[LDA] CSi₂O₆ (#5) (remark: doubtful): harmonic average of the effective mass of holes over crystal directions = 2.801 m_e